crystal	symmetry	case	theory	remark	result
a 6-atom Sn cluster on monolayer 1T-HfS2	-	lowest form found, unreacted with the surface	HSE06+D3(BJ)//r²SCAN+rVV10	the same calculation in r2SCAN+rVV10 missed its lab check	average energy per atom needed to remove all atoms of the cluster from the surface to vacuum as free atoms 2.84 eV; energy cost of dividing into two surface-bound clusters with 4 and 2 atoms 1.73 eV
fluorine-terminated m-HfO2(-111) with a F surface density of 18.3 nm⁻²	-	ligand transfer F* + TiCl4 → Cl* + TiFCl3, which hands Cl to a top Hf atom (originally bonded to 5 F and 3 O; already with 2 Cl in place of as many F; already 2.8 Å from its original site), A = 1.31 nm² per surface cell	HSE06-D3(BJ)//r²SCAN+rVV10	not checked against measurements; includes a rearrangement after desorption; the starting surface has a lower form; the surface is metastable, as it has a lower form	energy to desorb the gaseous product -0.15 eV
clean Pt(111) surface	-	W atom (in Cl3W; bonded to 3 Cl, and to 3 Pt of the surface) of the adsorbed product of the step WCl4* → WCl3* + Cl* (earlier: WCl5 dissociates at its bond to Cl), surface concentration Γ = 0.94 nm⁻²	PBEsol ΔSCF on r²SCAN+rVV10 geometries	not checked against measurements; the program warned about the relaxation's electronic state; the product may have lower forms; less sure for a transition metal in a compound	shift in W 4f7/2 core ionisation energy (binding energy plus adsorbate-free surface work function) relative to tungsten attached to 6 F in WF6 gas -6.37 eV
reaction Si2H6* → SiH3SiH2* + H* on Si-terminated MnP-type RhSi(011) (axes b < a < c) precovered with 4.4 CH2CHCH2 per nm²	-	lateral cell area: 1.58 nm²	rev-vdW-DF2	not checked against measurements; an adsorbed state may be short-lived; the layer rearranges into a higher form than its reference, and a lower one may exist	ΔE_rxn (species adsorbed separately) -0.95 eV
zinc-blende gallium(III) phosphide	F-43m	Nb(Ga)	DD-RSH-CAM	-	shortest Nb–P bond length, q = +2 2.39 angstrom; Nb dopant offset from the lattice site at q = +2 0.13 angstrom; shortest Nb–P bond length, q = +1 2.41 angstrom; Nb dopant offset from the lattice site at q = +1 0.12 angstrom; shortest Nb–P bond length, q = 0 2.42 angstrom; Nb dopant offset from the lattice site at q = 0 0.07 angstrom
reaction Ru(acac)2(CO)2* → Ru(acac)(CO)2* + acac* on Ru(10-15) precovered with 5.9 Al per nm²	-	1.69 nm² cell, acac: acetylacetonate	optB88-vdW//rev-vdW-DF2	the same calculation in rev-vdW-DF2 missed its lab check on clean surfaces' barriers; the barrier may be too high, as the path starts above the reactants' lowest state; an earlier saddle may be higher	activation energy from the adsorbed reactant 0.54 eV; apparent activation energy relative to the gas-phase reactant -4.05 eV
amorphous In-Ga-Zn oxide (In:Ga:Zn = 1:3:2)	-	O atom (bonded to 1 In, 1 Ga and 1 Zn; 2.94 Å from the defect) at an O vacancy with one H 3.8 Å away (charge -1; as H on metal; the missing O was bonded to 3 Ga; the metals nearest to the vacant site are Ga at 1.4 Å, In at 2.1 Å, Zn at 2.4 Å, Ga at 3.3 Å and Ga at 3.4 Å)	r2SCAN	such values missed their lab check; a learned potential made the glass; metals trap two of the electrons, and in HSE06 such forms are almost never as stable as charge +1	electric quadrupole coupling constant C_Q of the O-17 nucleus 5.12 MHz; η (EFG) 0.28
TiSi2O6 (amorphous)	-	one NH3 molecule, most stable site in a single supercell, center 2.16 Å from the nearest unperturbed host atom, shortest guest–host distance d(N–Ti) = 2.27 Å, static	r²SCAN+rVV10	a learned potential made the glass; bonds of the glass change	highest harmonic frequency of the guest (host atoms fixed) 3520 cm^-1; harmonic vibrational frequency of the guest's 2nd highest mode with the glass atoms frozen 3480 cm^-1; 3rd highest harmonic normal-mode frequency of the gas species with the glass network fixed 3400 cm^-1; 4th highest harmonic frequency of the guest (host atoms fixed) 1640 cm^-1; 5th highest harmonic frequency of the guest (host atoms fixed) 1620 cm^-1; 6th highest harmonic frequency of the guest (host atoms fixed) 1220 cm^-1
wurtzite gallium(III) nitride	-	H(N), charge-neutral defect, H relaxed from the lattice site to an interstitial-like position next to a vacancy	r²SCAN + T-matrix	not checked against measurements	f_res,min from the phonon scattering phase shifts, sharp or broad resonance 2.7 THz
alpha-aluminum trifluoride	R-3c	Ca(Al), under the most favourable growth conditions for the dopant, Δμ_Ca = -10.54 eV and Δμ_Al = -12.23 eV relative to the elemental phases	r²SCAN with HSE06 band edges + a polaron self-interaction correction	not converged with the cell's size; not checked against measurements	ΔEf(q = 0) with the Fermi energy at the VBM 2.50 eV
aqueous reaction H2O + C6H8O3Si (SMILES O[Si](O)(O)c1ccccc1) → Si(OH)4 + C6H6 (SMILES c1ccccc1)	-	non-ionized species at 1 mol·L⁻¹ in pure water, solvent not modeled explicitly	r²SCAN-D4/SMD//B3LYP-D4	checked against only a few measurements	ΔrG(25 °C) -112.6 kJ/mol
orthorhombic Hf0.5Zr0.5O2 between W(001) electrodes with 6.0 more O per nm²	-	Hf atom (bonded to 6 O at 2.01 to 2.20 Å and 1 H at 2.30 Å; bonded to the added H; 3.0 Å into the orthorhombic Hf0.5Zr0.5O2 from the electrode's outer plane that the polarization points away from) at interstitial H (0.9 Å outside the electrode's outer plane that the polarization points away from) in a stack	LAK ΔSCF on r²SCAN geometries	atoms' shifts narrowly missed their lab check; one small model of the interface; the stack has a lower, rebuilt form; the oxide's binding energies are probably too high	Hf 4f chemical shift with respect to HfF4 vapour (solid's binding energy from the Fermi level, vapour's from the vacuum level) -8.48 eV